First-principles data

Within r²SCAN, Al<sub>4</sub>Zr<sub>2</sub>C<sub>5</sub> [#166] is found to have a formation energy from the elements of -0.50 eV atom⁻¹. La<sub>2</sub>AsI<sub>2</sub> [#164] was studied in rev-vdW-DF2, where its formation energy from the elements equals -1.59 eV atom⁻¹. Ag2CuCoO4 [P2/m] (no spin) was studied in r2SCAN+U+rVV10, where its formation energy from the elements equals -0.65 eV atom⁻¹. When TlI (Cmcm) is measured, the formation enthalpy is -29.7 kcal/mol (298 K). CsCl-type TlI [#221] was studied in PBE0, where its formation energy from the elements equals -0.72 eV atom⁻¹. In<sub>4</sub>S<sub>3</sub> [#58] was studied in r2SCAN+rVV10, where its formation energy from the elements equals -0.58 eV atom⁻¹. Within r²SCAN, Al<sub>4</sub>Hf<sub>3</sub>C<sub>6</sub> [#166] is found to have a formation energy from the elements of -0.62 eV atom⁻¹. Within r2SCANh, Mg<sub>2</sub>Si<sub>2</sub>As<sub>3</sub>P [#5] is found to have a formation energy from the elements of -0.46 eV atom⁻¹. CdLu<sub>2</sub>O<sub>4</sub> [#227] was studied in r²SCAN, where its formation energy from the elements equals -3.06 eV atom⁻¹. Within r²SCAN, Co2ZrO6 [P-31m] is found to have a formation energy from the elements of -1.90 eV atom⁻¹. In the lab, Ca3Al2O6 (Pa-3) shows a formation enthalpy of -3587.8 kJ/mol (298.15 K). Ca3Al2O6 [R-3m] was studied in r2SCAN+rVV10, where its formation energy from the elements equals -3.24 eV atom⁻¹. Within r²SCAN, RhLaF<sub>6</sub> [#148] is found to have a formation energy from the elements of -3.07 eV atom⁻¹. B<sub>2</sub>AsP [#122] was studied in r2SCAN+rVV10, where its formation energy from the elements equals -0.30 eV atom⁻¹. Bi<sub>2</sub>Pd<sub>3</sub>S<sub>2</sub> [#199] was studied in r²SCAN, where its formation energy from the elements equals -0.39 eV atom⁻¹. FeLa<sub>3</sub>O<sub>6</sub> [#36] was studied in r2SCANh, where its formation energy from the elements equals -3.29 eV atom⁻¹. Within r²SCAN, Sc<sub>4</sub>GeTe<sub>3</sub> [#65] is found to have a formation energy from the elements of -1.27 eV atom⁻¹. Within r²SCAN, GaSmSb<sub>2</sub> [#20] is found to have a formation energy from the elements of -0.75 eV atom⁻¹. Within HSEsol, Mg2CdSe3 [Cc] is found to have a formation energy from the elements of -1.18 eV atom⁻¹. Within r²SCAN, TbMgIn [P-62m] is found to have a formation energy from the elements of -0.53 eV atom⁻¹. Within r2SCAN+rVV10, Sn<sub>2</sub>SrO<sub>3</sub> [#62] is found to have a formation energy from the elements of -2.00 eV atom⁻¹. Within r2SCAN+rVV10, Sn<sub>4</sub>SbTe<sub>7</sub> [#164] is found to have a formation energy from the elements of -0.22 eV atom⁻¹. Within r²SCAN, ZrAl3-type InPd<sub>3</sub> [#139] is found to have a formation energy from the elements of -0.50 eV atom⁻¹. Within r²SCAN, TlPt<sub>3</sub>As [#99] is found to have a formation energy from the elements of -0.29 eV atom⁻¹. ZnLi<sub>2</sub>GeO<sub>4</sub> [#7] was studied in r2SCANh, where its formation energy from the elements equals -2.06 eV atom⁻¹. Within r²SCAN, PtSO<sub>4</sub> [#15] is found to have a formation energy from the elements of -0.96 eV atom⁻¹.